- single Bi adatom supported on a MoTe<sub>2</sub> monolayer sheet: rev-vdW-DF2 (remark: the same calculation in r2SCAN+rVV10 missed its lab check on metal adatoms; a closer site of lower spin may have been missed) adatom binding energy relative to the free atom (negative = bound) -0.463 eV
- a single Ni adatom on bare anatase TiO2(101): rev-vdW-DF2 (remark: the same calculation in r2SCAN+rVV10 missed its lab check on metal adatoms; the adatom is metastable, as it's lower once it enters or rearranges the surface; it lies within the top layers, so is no ordinary adatom; the program warned about an electronic state) adatom binding energy relative to the free atom (negative = bound) -3.032 eV
- single tin adatom on the hydrogen-terminated (111) surface of silicon (one hydrogen atom per top-layer atom): HSE06+D3(BJ)//r²SCAN+rVV10 (remark: the same calculation in r2SCAN+rVV10 missed its lab check on metal adatoms; it has partly or wholly broken a bond of the surface) adatom binding energy relative to the free atom (negative = bound) -1.740 eV
- individual Cl atom on the (110) surface of Ir: GGA-PBEsol (remark: not checked against measurements) adatom binding energy relative to the free atom (negative = bound) -3.884 eV
- individual silicon atom on a bare (0001)-oriented alpha-Al<sub>2</sub>O<sub>3</sub> substrate: GGA-PBEsol (remark: not checked against measurements) adatom binding energy relative to the free atom (negative = bound) -2.737 eV
- a single Cu adatom on Al(111) with Ir in a quarter of its top layer: r²SCAN+rVV10 (remark: this method missed its lab check on metal adatoms; a lower site may have been missed; the adatom is metastable, as it's lower once it enters or rearranges the surface; the adatom is partly embedded, or the surface buckles under it; probably depends on the cell's size; the added element's arrangement is assumed) adatom binding energy relative to the free atom (negative = bound) -4.526 eV
- single O adatom on clean RuO<sub>2</sub>(110): rev-vdW-DF2 (remark: not checked against measurements) adatom binding energy relative to the free atom (negative = bound) -4.273 eV
- a single F adatom on Pd(100): RPBE (remark: not checked against measurements; the slab's magnetism may be an artefact) adatom binding energy relative to the free atom (negative = bound) -3.151 eV
- lone Mo adatom on the Mn-alloyed Cu(111) surface, with Mn in 25% of top-layer sites: GGA-PBEsol (remark: the same calculation in r2SCAN+rVV10 missed its lab check on metal adatoms; functionals disagree on its spin; the added element's arrangement is assumed) adatom binding energy relative to the free atom (negative = bound) -4.297 eV
- a single Al adatom on graphene under 3% of biaxial tension: rev-vdW-DF2 (remark: the same calculation in r2SCAN+rVV10 missed its lab check on metal adatoms) adatom binding energy relative to the free atom (negative = bound) -1.343 eV
- single Ta adatom on clean InP(110): r²SCAN+rVV10 (remark: this method missed its lab check on metal adatoms; a lower site may have been missed; the adatom is metastable, as it's lower once it enters or rearranges the surface; it lies within the top layers, so is no ordinary adatom) adatom binding energy relative to the free atom (negative = bound) -5.671 eV
- one Pt atom on an otherwise adsorbate-free monoclinic HfO<sub>2</sub>(-111) slab: rev-vdW-DF2 (remark: the same calculation in r2SCAN+rVV10 missed its lab check on metal adatoms; the adatom is metastable, as it's lower once it enters or rearranges the surface) adatom binding energy relative to the free atom (negative = bound) -3.012 eV
- individual N atom on the (0001) surface of Re: r²SCAN+rVV10 (remark: not checked against measurements) adatom binding energy relative to the free atom (negative = bound) -6.510 eV
- one adsorbed Mn atom on a (111)-oriented Ag substrate compressed by 1.5% along both in-plane directions: GGA-PBEsol (remark: the same calculation in r2SCAN+rVV10 missed its lab check on metal adatoms) adatom binding energy relative to the free atom (negative = bound) -2.250 eV
- one adsorbed Ru atom on a (111)-oriented Pt substrate compressed by 3% along both in-plane directions: RPBE (remark: the same calculation in r2SCAN+rVV10 missed its lab check on metal adatoms) adatom binding energy relative to the free atom (negative = bound) -3.808 eV
- one adsorbed Ni atom on a (110)-oriented Ta substrate compressed by 3% along both in-plane directions: r²SCAN+rVV10 (remark: this method missed its lab check on metal adatoms) adatom binding energy relative to the free atom (negative = bound) -4.989 eV
- a single P adatom on W(110): r²SCAN+rVV10 (remark: not checked against measurements) adatom binding energy relative to the free atom (negative = bound) -6.255 eV
- single Na adatom on clean AlN(10-10): r²SCAN+rVV10 (remark: this method missed its lab check on metal adatoms) adatom binding energy relative to the free atom (negative = bound) -1.475 eV
- one adsorbed Ni atom on a (111)-oriented Au substrate compressed by 1.5% along both in-plane directions: GGA-PBEsol (remark: the same calculation in r2SCAN+rVV10 missed its lab check on metal adatoms) adatom binding energy relative to the free atom (negative = bound) -3.495 eV
- individual Na atom on the (110) surface of Rh: RPBE (remark: the same calculation in r2SCAN+rVV10 missed its lab check on metal adatoms) adatom binding energy relative to the free atom (negative = bound) -2.117 eV
- lone Co adatom on the Zr-alloyed Ru(0001) surface, with Zr in 25% of top-layer sites: RPBE (remark: the same calculation in r2SCAN+rVV10 missed its lab check on metal adatoms; the added element's arrangement is assumed) adatom binding energy relative to the free atom (negative = bound) -3.992 eV
- single Hf adatom supported on a WSe<sub>2</sub> monolayer sheet: rev-vdW-DF2 (remark: the same calculation in r2SCAN+rVV10 missed its lab check on metal adatoms; the adatom is metastable, as it's lower once it enters or rearranges the surface) adatom binding energy relative to the free atom (negative = bound) -1.768 eV
- individual P atom on the (100) surface of Fe: r²SCAN+rVV10 (remark: not checked against measurements) adatom binding energy relative to the free atom (negative = bound) -5.927 eV
- individual Mg atom on the (211) surface of Mo: GGA-PBEsol (remark: the same calculation in r2SCAN+rVV10 missed its lab check on metal adatoms) adatom binding energy relative to the free atom (negative = bound) -2.569 eV
- isolated Co adatom on clean wurtzite ZnO(10-10): HSE06+D3(BJ)//r²SCAN+rVV10 (remark: the same calculation in r2SCAN+rVV10 missed its lab check on metal adatoms; functionals disagree on its spin) adatom binding energy relative to the free atom (negative = bound) -2.024 eV
- single O adatom supported on a MoSe<sub>2</sub> monolayer sheet: rev-vdW-DF2 (remark: not checked against measurements) adatom binding energy relative to the free atom (negative = bound) -3.125 eV
- a single In adatom on Hf(0001): r²SCAN+rVV10 (remark: this method missed its lab check on metal adatoms; the slab's magnetism may be an artefact) adatom binding energy relative to the free atom (negative = bound) -3.311 eV
- single B adatom on clean TaC(100): r²SCAN+rVV10 (remark: not checked against measurements) adatom binding energy relative to the free atom (negative = bound) -4.872 eV
- one Pb atom adsorbed on a monolayer of h-BN: r²SCAN+rVV10 (remark: this method missed its lab check on metal adatoms) adatom binding energy relative to the free atom (negative = bound) -0.527 eV
- single V adatom on clean GaN(10-10): HSE06+D3(BJ)//r²SCAN+rVV10 (remark: the same calculation in r2SCAN+rVV10 missed its lab check on metal adatoms; the adatom is metastable, as it's lower once it enters or rearranges the surface; functionals disagree on its spin) adatom binding energy relative to the free atom (negative = bound) -3.233 eV
- individual Cr atom on the (111) surface of Ni: r²SCAN+rVV10 (remark: this method missed its lab check on metal adatoms) adatom binding energy relative to the free atom (negative = bound) -2.769 eV
- Ti adatom on Ti(0001), ε<sub>biax</sub> = −3%: GGA-PBEsol (remark: the same calculation in r2SCAN+rVV10 missed its lab check on metal adatoms; the program warned about an electronic state; the clean slab's structure differs between functionals) adatom binding energy relative to the free atom (negative = bound) -5.290 eV